Calculated properties

At the DFT-PBEsol level, SrPd2In (No. 166) shows a room-temperature resistivity of 9.7 uOhm cm.
According to DFT-r2SCAN, ZrRu3B (No. 221) (at the lattice parameters of TaRu3B) has a room-temperature resistivity of 8.8 uOhm cm.
At the DFT-PBEsol level, CdCuSi (No. 216) shows a room-temperature resistivity of 9.2 uOhm cm.
At the DFT-PBEsol level, HfTi2Ga (No. 123) shows a room-temperature resistivity of 38.2 uOhm cm.
According to DFT-PBEsol, SrCu2Si2 (No. 139) has a room-temperature resistivity of 9.6 uOhm cm.
At the DFT-r2SCAN level, Y2PTe (No. 166) shows a room-temperature resistivity of 25.6 uOhm cm.
According to DFT-PBEsol, Zr6GaSi (No. 200) (at the lattice parameters of Nb6GaSi) has a room-temperature resistivity of 56.6 uOhm cm.
At the DFT-r2SCAN level, Ta3W (No. 63) shows a room-temperature resistivity of 13.2 uOhm cm.
According to DFT-r2SCAN, BaLaIr2Ge2 (P4mm) has a room-temperature resistivity of 113.2 uOhm cm.
According to DFT-PBEsol, rock-salt TaC (Fm-3m) has a room-temperature resistivity of 15.1 uOhm cm. In the lab, it shows a resistivity of 30 μΩ cm (fcc, 293 K).
At the DFT-r2SCAN level, PtTeSe (P3m1) shows a room-temperature resistivity of 49.9 uOhm cm.
According to DFT-r2SCAN, NbW5Mo2 (No. 139) has a room-temperature resistivity of 4.6 uOhm cm.
According to DFT-PBEsol, Nb2Ti2CN (Pm) (on the lattice of Hf2Ti2CN) has a room-temperature resistivity of 45.9 uOhm cm.
According to DFT-r2SCAN, ZrV (No. 129) has a room-temperature resistivity of 44.9 uOhm cm.
At the DFT-PBEsol level, Sc2ZnSb (No. 38) shows a room-temperature resistivity of 37.5 uOhm cm.
At the DFT-PBEsol level, Ti3HfCN3 (No. 99) shows a room-temperature resistivity of 26.6 uOhm cm.
At the DFT-PBEsol level, CaTiIr (P4/nmm) shows a room-temperature resistivity of 72.5 uOhm cm.
At the DFT-PBEsol level, Ti4TaIr3 (No. 139) shows a room-temperature resistivity of 30.5 uOhm cm.
According to DFT-PBEsol, MoPtNi2 (No. 139) has a room-temperature resistivity of 16.4 uOhm cm.
At the DFT-PBEsol level, TiMoCN (No. 157) (at the lattice parameters of HfMoCN) shows a room-temperature resistivity of 118.9 uOhm cm.
At the DFT-r2SCAN level, RuIn2 (No. 123) shows a room-temperature resistivity of 6.9 uOhm cm.
At the DFT-r2SCAN level, Hf2InN (No. 166) shows a room-temperature resistivity of 23.8 uOhm cm.
At the DFT-PBEsol level, BaSr2CaZn (No. 123) shows a room-temperature resistivity of 97.0 uOhm cm.
At the DFT-PBEsol level, PtAu (No. 194) shows a room-temperature resistivity of 5.7 uOhm cm. Experimentally, Au0.5Pt0.5 (alloy) has a resistivity of 43.5 μΩ cm (quenched single-phase solid solution, approximate maximum near 50% Au).